Computed values

According to HSE06, Sb_{B} in c-BP (q = +1, spin S = 1/2) (remark: from a small supercell, whose images affect the defect strongly) has a d_Sb–P (3 nearest P) of 2.35 Å, a Sb–P bond-stretching force constant (3 nearest P neighbours) of 14.3 eV/Å², a separation between antimony and its 4th closest neighboring phosphorus atom of 2.35 Å and a spring constant along the line from antimony to the 4th closest phosphorus atom of 15.5 eV/Å². According to HSE06, Sb_{In} in ZB InP (q = +1, spin S = 1/2) (remark: from a small supercell, whose images affect the defect strongly) has a minimum antimony–phosphorus separation r_min of 2.60 Å, a k_stretch(Sb–P) for the nearest P of 5.1 eV/Å², a d(Sb–P) for the 2nd–4th nearest P atoms of 2.61 Å and a Sb–P stretching force constant for the 2nd to 4th nearest P atoms of 4.3 eV/Å².